When a random substitutional alloy of Ba$_{0.5}$Sr$_{1.5}$Nb$_5$O$_9$ (P4/mmm, no. 123) is calculated with DFT (r2SCAN), the volume per atom is 13.1 Å^3/atom.
We ran r2SCAN+U on Mo$_2$TaO$_6$ (P4$_2$nm, no. 102) and found that its volume per atom is 11.8 Å^3/atom.
When strontium subnitride (Sr$_2$N) (P$\bar{3}$m1, no. 164) is calculated with r2SCAN+rVV10, the volume per atom is 29.4 Å^3/atom.
We ran DFT (r2SCAN) on Sc$_2$TeS (R3m, no. 160) and found that its volume per atom is 21.1 Å^3/atom.